When the (10-10) facet of LiNbO2 (lithium niobite) [P6_3/mmc, hexagonal] (terminated by Nb (out of NbO2), with 2 O (out of NbO2) and 2 Li beneath, from the bulk band edges) is calculated with r2SCAN meta-GGA, the VBM depth below vacuum is 3.54 eV. When a Vac_S center in B2S6Sr3 [C2/c, monoclinic] (Wyckoff position 8f (0.07, 0.2, 0.93), at the chemical potential limit most favorable to the defect) is calculated with r2SCAN with HSE06 band edges, the E_form at the VBM (q = +2) is -0.34 eV, the E_form at the VBM (q = +1) is 1.28 eV, the E_form at the VBM (q = 0) is 3.24 eV, the E_form at the VBM (q = -1) is 6.38 eV and the E_form at the VBM (q = -2) is 9.98 eV. When Ge vacancy in Zn2Ge2AsP3 [C2] (in the growth that favours it most) is calculated with r2SCAN with HSE06 band edges (remark: further charges may be stable), the E_form at the VBM (q = -4) is 7.88 eV. We ran r2SCAN meta-GGA on Mg3O2Sc9(0001) [P-3m1, trigonal] (Sc3Mg-terminated, with O beneath) and found that its out-of-plane displacement of outer scandium atoms (positive away from the slab centre) is 0.01 Å and its out-of-plane displacement of outer magnesium atoms (positive away from the slab centre) is 0.02 Å. We ran r2SCAN meta-GGA on MgO8Zn7(21-30) [P3m1, trigonal] (MgZnO2-terminated, with Zn2O2 beneath, from the bulk band edges) and found that its VBM depth below vacuum is 5.98 eV. When the (110) surface of Ag2CdGeS4 [Pna21] (ending in CdGeS2 over AgCdS) is calculated with r2SCAN meta-GGA, the out-of-plane displacement of outer germanium atoms (positive away from the slab centre) is -0.74 Å and the out-of-plane displacement of outer cadmium atoms (positive away from the slab centre) is -0.87 Å. We ran r2SCAN+rVV10 with HSE06 band edges on a Vac_O center in Bi2O10Te2W [C2/c, monoclinic] (Wyckoff position 8f (0.0, 0.1, 0.9)) and found that its 300 K emission peak width (FWHM) for capture of a CBM electron by the +1 charge state is 0.51 eV. When As on Ga's site next to As on Ga's site in zinc-blende GaAs [F-43m] is calculated with HSE06 hybrid DFT (remark: the host may rearrange around As_Ga–As_Ga(0)), the pair binding energy (positive if bound) for EF at the CBM is 0.36 eV and the pair binding energy (positive if bound) for neutral pair from neutral constituents is 0.36 eV. We ran r2SCAN+rVV10 with HSE06 band edges on a Zr_Sc center in AgBaScSe3 [P2_1/m, monoclinic] and found that its ε(+1/0) − Ev is 1.22 eV and its Ec − ε(+1/0) is 0.20 eV. We ran r2SCAN+rVV10 on the (010) surface of Ba2SnS4 [P21/c] (ending in S over S, from the bulk band edges) and found that its E_vac − E_CBM is 3.55 eV. When the (001) facet of SrAl2O4 (strontium monoaluminate) [C2, monoclinic] (Al-terminated, with O beneath, from the bulk band edges) is calculated with HSE06 hybrid DFT, the VBM depth below vacuum is 7.63 eV. We ran HSE06 hybrid DFT on RuSSe(111) [P2_13, cubic] (terminated by 3 S, with Se beneath, from the bulk band edges) and found that its E_vac − E_CBM is 5.29 eV.